We ran DFT-r2SCAN on SrPdAg3 (P21/m) and found that its interband ε2 (3 eV) is 6.8 and its interband ε2 (5 eV) is 4.2.
When Ga2Sn (I4/mmm) is calculated with DFT-r2SCAN, the states at Fermi level with spin-orbit coupling is 0.40 per eV per atom.
When the Mössbauer hyperfine parameters of 189Os in La2 O2 Os1 P2 Ru1 (P$\bar{4}$m2) is calculated with DFT-r2SCAN, the isomer shift against a source of ¹⁸⁹Ir (Os) is 0.33 mm/s.
When KMgPO4·H2O (Pmn21) is calculated with DFT-r2SCAN, the density is 2.69 g/cm³.
When the Y-Rh-Ga compound Y$_2$Rh$_3$Ga$_5$ (Ibam) is calculated with DFT-r2SCAN, the electrons per atom (filled shells, Ga 4p) is 2.1 and the band centre from the Fermi level (filled shells, Ga 4p) is -3.11 eV.
When potassium methanoate (KHCO$_2$) (Cmcm) is calculated with DFT-r2SCAN, the electron density of states mass is 2.1 m_e, the effective density of conduction states at 300 K is 7.4e+19 per cm³, the distance to the next conduction band is 0.64 eV, the hole mass is 3.5 m_e, the hole density of states mass is 3.8 m_e and the effective density of valence states at 300 K is 1.8e+20 per cm³.
We ran DFT-r2SCAN on tantalum cobalt germanide (Ta$_4$CoGe) (P4/mcc) and found that its states at Fermi level with spin-orbit coupling is 0.55 per eV per atom.
When C$_{15}$H$_{10}$F$_2$N$_2$O$_5$ (Pc) is calculated with r2SCAN+rVV10, the volume is 9.5 Å³ per atom.
When B2 S1 V5 (I4/mcm) is calculated with DFT-r2SCAN, the theoretical band gap is 0.00 eV.
We ran DFT-r2SCAN on sodium cerium manganese sulfide (Na$_3$Ce$_2$MnS$_6$) (C2/m) and found that its formation energy is -1.77 eV per atom.
We ran DFT-r2SCAN on the Ba-Y-Au compound BaYAu (P4/nmm) and found that its wavelength (dip in reflectance) is 580 nm and its reflectance (dip in reflectance) is 42 %.
When Ba6Ag3O (Cmc21) is calculated with DFT-HSE06, the theoretical band gap is 0.00 eV.
We ran r2SCAN+rVV10 on Rb1 Sb2 Se4 (P$\bar{1}$) and found that its nearest neighbours (Se–Se) is 2.39 Å, its nearest neighbours (Sb–Se) is 2.57 Å and its nearest neighbours (Rb–Se) is 3.44 Å.
When YbAg2Si2 (I4/mmm) is calculated with DFT-r2SCAN, the permittivity at 633 nm (ε1) is 1.0 and the permittivity at 633 nm (ε2) is 13.
We ran DFT-r2SCAN on yttrium scandium carbide (Y$_2$Sc$_2$C) (P$\bar{3}$m1) and found that its mean Bader charge (Sc) is 1.47 e and its mean Bader charge (C) is -2.37 e.
We ran DFT-r2SCAN on Cu3Zn4 (P63/m) and found that its volume is 12.7 Å³ per atom.